DFT results

crystal; symmetry; system; theory; remark; result
hexagonal Ga3Ni2Dy; P6/mmm; isolated Mn solute atom; DFT (r2SCAN); "it replaces Ga; 4f moments left out"; "enthalpy of solution at saturation 0.30 eV; solute-induced volume change 0.9 Å³ per solute atom; magnetic moment of the solute atom 3.6 μ_B"
δ-WN; P-6m2; dilute Cu solute; DFT (r2SCAN); it replaces W; "enthalpy of solution at saturation -0.96 eV; solute-induced volume change -1.4 Å³ per solute atom"
C54 titanium digermanide; -; isolated Ga solute atom; DFT (r2SCAN); it replaces Ge; "enthalpy of solution at saturation 0.06 eV; solute-induced volume change 0.7 Å³ per solute atom"
Cr3PdN; P-4m2; dilute Al solute; DFT (r2SCAN); it replaces Cr; "enthalpy of solution at saturation 1.07 eV; solute-induced volume change -0.4 Å³ per solute atom"
BaTiCuAs2; I-4m2; dilute Si solute; DFT (r2SCAN); it replaces As; "enthalpy of solution at saturation 0.76 eV; solute-induced volume change -0.6 Å³ per solute atom"
Mn4Al11; P-1; dilute Sn solute; DFT (r2SCAN); it replaces Al; "enthalpy of solution at saturation 0.99 eV; solute-induced volume change 7.7 Å³ per solute atom"
tetragonal Au2SrSi2; I4/mmm; isolated Ga solute atom; DFT (r2SCAN); it replaces Si; "enthalpy of solution at saturation 0.08 eV; solute-induced volume change 4.1 Å³ per solute atom"
tetragonal Ni2YGe2; I4/mmm; isolated Co solute atom; DFT (r2SCAN); it replaces Ni; "enthalpy of solution at saturation -0.04 eV; solute-induced volume change -0.1 Å³ per solute atom; magnetic moment of the solute atom 1.4 μ_B"
cubic ordered InSb0.125As0.875; F-43m; isolated Y solute atom; r²SCAN+rVV10; it replaces In; "enthalpy of solution at saturation 1.56 eV; solute-induced volume change 11.1 Å³ per solute atom"
ZrSi2; Cmcm; dilute Pt solute; DFT (r2SCAN); it replaces Si; "enthalpy of solution at saturation 0.87 eV; solute-induced volume change 1.7 Å³ per solute atom"
Nb4Ni2N; Fd-3m; dilute Cr solute; DFT (r2SCAN); it replaces Nb; "enthalpy of solution at saturation 0.35 eV; solute-induced volume change -5.7 Å³ per solute atom; magnetic moment of the solute atom 1.9 μ_B"
cubic Al3Hf3N; Fd-3m; isolated Sn solute atom; DFT (r2SCAN); it replaces Al; "enthalpy of solution at saturation 0.95 eV; solute-induced volume change 5.2 Å³ per solute atom"
L12-ordered IrMn3; -; isolated Al solute atom; DFT (r2SCAN); it replaces Mn; "enthalpy of solution at saturation 0.04 eV; solute-induced volume change -0.3 Å³ per solute atom"
cubic InCe3; Pm-3m; isolated Sr solute atom; DFT (r2SCAN); it replaces Ce; "enthalpy of solution at saturation 0.77 eV; solute-induced volume change 15.0 Å³ per solute atom; magnetic moment of the solute atom 0.1 μ_B"
beta-brass (CuZn); Pm-3m; dilute Te solute; DFT (r2SCAN); it replaces Zn; "enthalpy of solution at saturation 2.80 eV; solute-induced volume change 13.9 Å³ per solute atom"
tetragonal Sr2RhO4 (distrontium rhodate); I4/mmm; isolated La solute atom; DFT (r2SCAN); it replaces Sr; "enthalpy of solution at saturation 0.01 eV; solute-induced volume change 2.1 Å³ per solute atom"
cubic Co21U2B6; Fm-3m; dilute O_B defect; DFT (r2SCAN); -; "enthalpy of solution at saturation 5.55 eV; solute-induced volume change 3.3 Å³ per solute atom; magnetic moment of the solute atom 0.1 μ_B"
Fe3Si; Fm-3m; dilute Zr solute; DFT (r2SCAN); it replaces Fe; "enthalpy of solution at saturation 2.26 eV; solute-induced volume change 7.3 Å³ per solute atom; magnetic moment of the solute atom -0.3 μ_B"
Ti3Ge; I-4; dilute Sb solute; DFT (r2SCAN); it replaces Ge; "enthalpy of solution at saturation 0.18 eV; solute-induced volume change 7.5 Å³ per solute atom"
cubic NiSi2 (nickel disilicide); Fm-3m; isolated Ti solute atom; DFT (r2SCAN); it replaces Si; "enthalpy of solution at saturation 0.93 eV; solute-induced volume change 3.9 Å³ per solute atom"
C40 vanadium disilicide; P6_422; isolated Ga solute atom; DFT (r2SCAN); it replaces Si; "enthalpy of solution at saturation 0.41 eV; solute-induced volume change 3.1 Å³ per solute atom"
tetragonal VTiN2; P4/mmm; isolated Cu solute atom; DFT (r2SCAN); it replaces V; "enthalpy of solution at saturation 1.59 eV; solute-induced volume change -0.1 Å³ per solute atom"
tetragonal V3S; P4_2/nbc; isolated Si solute atom; DFT (r2SCAN); it replaces S; "enthalpy of solution at saturation 0.07 eV; solute-induced volume change 3.3 Å³ per solute atom"
tetragonal Ti6C2O; P4_2/mnm; dilute N_O defect; DFT (r2SCAN); -; "enthalpy of solution at saturation 0.01 eV; solute-induced volume change 0.7 Å³ per solute atom"